Q: What does PBEsol ΔSCF on r²SCAN+rVV10 geometries give for a C atom (bonded to 3 H and C) of intact adsorbed acetic acid on dehydrated amorphous SiO2 surface exposing strained silicon atoms and bearing 1.4 free OH groups per square nanometer (0.69 nm⁻² coverage) (remark: its lab check passed, but had no case like this; one small patch, and a learned potential made the glass; the surface is metastable, as it has a lower form; at best metastable, as a reacted form is lower)?
A: The C 1s core-level binding energy (CLBE, from the surface's pre-adsorption vacuum level, aligned to one measured peak) is 292.31 eV.

Task: estimate the RPBE ΔSCF on r²SCAN+rVV10 geometries result for a C atom (bonded to 3 H and N; C-N 1.48 Å; one of 5 alike) of intact adsorbed HfCp(NMe2)3 on Mo(110)-(2×1)-O (θ = 1/2, 3-fold hollow sites) (0.89 nm⁻² coverage) (remark: its lab check passed, but had no case like this; at best metastable, as a reacted form is lower).
Answer: BE(C 1s) relative to the Fermi edge with single-line experimental calibration 285.15 eV

Q: What does PBEsol ΔSCF on r²SCAN+rVV10 geometries give for a C atom (bonded to 3 H and C) of intact adsorbed acetylacetone (enol) on clean RuAl(110) surface (1.00 nm⁻² coverage) (remark: its lab check passed, but had no case like this)?
A: The BE(C 1s) relative to the Fermi edge with single-line experimental calibration is 284.82 eV.

Task: estimate the RPBE ΔSCF on r²SCAN+rVV10 geometries result for a C atom (bonded to 2 H and 2 C) of intact adsorbed Si(nPr)Cl3 on Ru(0001), with a quarter layer of O in hcp hollows (2×2) (coverage 0.99 per nm²) (remark: its lab check passed, but had no case like this; at best metastable, as a reacted form is lower).
Answer: BE(C 1s) relative to the Fermi edge with single-line experimental calibration 284.96 eV

Task: estimate the RPBE ΔSCF on r²SCAN+rVV10 geometries result for a C atom (in C4H10Ga; bonded to 2 H, C and Ga, and to W of the surface) of reacted GaEt3 (split into C4H10Ga (on W) and C2H5 (on W)) on adsorbate-free W(110) (0.88 nm⁻² coverage) (remark: its lab check passed, but had no case like this; other products may be lower).
Answer: BE(C 1s) relative to the Fermi edge with single-line experimental calibration 283.68 eV

Task: estimate the r²SCAN ΔSCF on r²SCAN+rVV10 geometries result for a C atom (in C3H7O; bonded to H, O and 2 C) of reacted acetone (turned into C3H7O (with H from the slab, on Si)) on H/Si0.5Ge0.5(100)-(2×1) with two H per dimer, one on each atom (0.82 nm⁻² coverage) (remark: one random arrangement of the alloy; other products may be lower).
Answer: C 1s core-level binding energy (CLBE, from the surface's pre-adsorption vacuum level, aligned to one measured peak) 290.92 eV

Q: What does PBEsol ΔSCF on r²SCAN+rVV10 geometries give for a C atom (bonded to 3 H and N) of gaseous N-methylmethanimine (MeNCH2) (isolated molecular species)?
A: The C 1s binding energy (referenced to the vacuum level, calibrated to one measured line) is 291.62 eV and the C 1s chemical shift referenced to the carbon atom bonded to 4 H in the free CH4 molecule is 0.78 eV.

Task: estimate the RPBE ΔSCF on r²SCAN+rVV10 geometries result for a C atom (bonded to 2 H and 2 C; one of 2 alike) of intact adsorbed BuOH on adsorbate-free Cu(111) (1.14 nm⁻² coverage) (remark: its lab check passed, but had no case like this; the hole is probably overscreened in this small cell).
Answer: BE(C 1s) relative to the Fermi edge with single-line experimental calibration 284.86 eV

Q: What does HSE06 ΔSCF on r²SCAN+rVV10 geometries give for a C atom (bonded to 2 C and Bi; one of 3 alike) of gaseous triphenylbismuth (BiPh3) (isolated molecular species) (remark: its lab check passed, but lacked some of these elements)?
A: The C 1s binding energy (referenced to the vacuum level, calibrated to one measured line) is 289.31 eV and the C 1s chemical shift referenced to the carbon atom bonded to 4 H in the free CH4 molecule is -1.53 eV.

Q: What does PBEsol ΔSCF on r²SCAN+rVV10 geometries give for a C atom (in CH3; bonded to 3 H, and to Al of the surface) of reacted AlMe3 (split into C2H6Al (on F) and CH3 (on Al)) on F-terminated amorphous Al2O3 (7.2 F nm⁻²) (0.90 nm⁻² coverage) (remark: its lab check passed, but had no case like this; one small patch, and a learned potential made the glass; the surface is metastable, as it has a lower form; other products may be lower)?
A: The C 1s core-level binding energy (CLBE, from the surface's pre-adsorption vacuum level, aligned to one measured peak) is 289.85 eV.

Q: What does r²SCAN ΔSCF on r²SCAN+rVV10 geometries give for a C atom (bonded to O and 2 C, and to O of the surface) of intact adsorbed hexafluoroacetylacetone (enol) on clean monoclinic ZrO2(-111) surface (0.75 nm⁻² coverage) (remark: its lab check passed, but had no case like this; at best metastable, as a reacted form is lower)?
A: The C 1s core-level binding energy (CLBE, from the surface's pre-adsorption vacuum level, aligned to one measured peak) is 293.77 eV.

Q: What does r²SCAN ΔSCF on r²SCAN+rVV10 geometries give for a C atom (bonded to 3 H and Al) of intact adsorbed AlMe2(OiPr) on HfO2(-111) (monoclinic, hydroxylated, 2.3 terminal OH nm⁻² + 2.3 bridging OH nm⁻²) (0.76 nm⁻² coverage) (remark: its lab check passed, but had no case like this)?
A: The C 1s core-level binding energy (CLBE, from the surface's pre-adsorption vacuum level, aligned to one measured peak) is 287.83 eV.